Calculated properties

When La2Zr2O5Te2 (I4/mmm, #139) (pressure: 12 GPa) is calculated with r2SCAN+rVV10, the volume per atom is 18.4 Å³ per atom.
When Ni5Al3 (Cmmm, #65) is calculated with HSE, the N(E) within ~0.2 eV of EF is 0.273 states/eV per atom.
When SnSi4Ge2C (Pm, #6) (-1% (001) biaxial strain) is calculated with PET-OMAD-S (machine-learned potential) (remark: without LO-TO splitting), the ω_max(Γ) is 742 cm⁻¹.
When Co2NiAl (P4/mmm, #123) is calculated with r2SCAN+rVV10, the N(E) within ~0.4 eV of EF is 0.701 states/eV per atom, the spin polarization P close to the Fermi level is -61.97 % and the highest spin moment of any atom is 1.672 μB.
When D022 TaAl3 (+2% (001) biaxial strain) is calculated with r²SCAN, the a-axis length is 3.912 Å, the unit cell dimension c is 8.436 Å, the density ρ is 6.736 g cm⁻³, the average nearest-neighbor distance is 2.767 Å, the smallest first-neighbour distance of aluminum is 2.767 Å and the distance from aluminum to the furthest atom in its first coordination sphere is 2.877 Å. In experiments on unstrained TaAl3 (D0_22, I4/mmm), a = 5.433 Å (enlarged cell, a is sqrt2 times conventional). In experiments on unstrained TaAl3 (I4/mmm), the density is 7.02 g/cm³ (298 K).
We ran HSE on Cu2HgSnTe4 (I-42m, #121) and found that its theoretical min. direct gap is 0.368 eV.
When ZrSiN2O (Cc, #9) is calculated with GGA-PBEsol, the me* is 2.19 m_e.
We ran GGA-PBEsol on Ga2AlPAs2 (P3m1, #156) (pressure: 8 GPa) and found that its relative change in volume ΔV/V0 is -8.328 %.
We ran BEEF-vdW on MnAl (P4/mmm, #123) (pressure: 15 GPa) (remark: doubtful: the cells may differ in a second way, such as a distortion that only some of them made, so their differences needn't come from the stated change; without LO-TO splitting) and found that its ω_max(Γ) is 386 cm⁻¹.
When Ta2CrIr (P4/mmm) (-3.6% biaxial strain in the (001) plane) is calculated with AM05, the N(E) within ~0.2 eV of EF is 0.642 states/eV per atom and the average Fermi velocity is 3.540 10⁵ m/s.
When MgCd2Sn2Te5 (I-4m2, #119) is calculated with r²SCAN (remark: without LO-TO splitting), the ω_max(Γ) is 261 cm⁻¹.
When BaIr2Ni (R-3m, #166) is calculated with r²SCAN, the E_f is -0.16 eV/atom.
When HfV3C4 (Pm-3m, #221) is calculated with r²SCAN, the theoretical energy gap is 0.00 eV.
We ran LDA on ZrSn2S2Se4 (P3m1, #156) (uniaxial ε_[0001] = +2.4%, ε⊥ = 0) and found that its energy relative to the unstrained structure is 0.978 meV per atom and its uniaxial stress (tension positive) is 0.740 GPa.
We ran PBEsol+DMFT on SrRuZn (P-6m2, #187) and found that its theoretical energy gap is 0.00 eV.
We ran r2SCAN+D3(BJ) on PtSeTe (C2/m, #12) (+1.5% shear, axes [010] and [001]) and found that its N(E) within ~0.2 eV of EF is 0.334 states/eV per atom, its energy relative to the unstrained structure is 0.899 meV per atom and its shear stress is 0.831 GPa.
We ran r²SCAN on CsKLi2O2 (Cm, #8) (in the CsKIn2O2 lattice) (remark: without LO-TO splitting) and found that its ω_max(Γ) is 567 cm⁻¹.
When CdPt5P (P4/mmm, #123) is calculated with r2SCAN+SOC, the volume per atom is 15.7 Å³ per atom.
When Pb6HgSe7 (I4/mmm, #139) is calculated with HSE, the volume per atom is 28.8 Å³ per atom.
We ran r²SCAN on KYS2 (R-3m) and found that its lowest zone-center optical phonon frequency (negative if imaginary) is 107.3 cm⁻¹, its direction-averaged optical dielectric constant is 4.422, its directionally averaged long-wavelength refractive index is 2.103 and its optical birefringence (extraordinary minus ordinary) is -0.244.
When TiRh2Cu (P4/mmm) is calculated with GGA-PBEsol, the E_f is -0.55 eV/atom.
We ran GGA-PBEsol on YGaH6 (R-3m, #166) and found that its volume per atom is 8.2 Å³ per atom.
When HfMo (Cmme, #67) is calculated with rSCAN, the N(E) within ~0.2 eV of EF is 0.984 states/eV per atom and the average Fermi velocity is 3.929 10⁵ m/s.
When V2CuGa (Pmmm) is calculated with PET-MAD-S 1.6 (machine-learned potential), the lowest zone-center optical phonon frequency (negative if imaginary) is 127.9 cm⁻¹.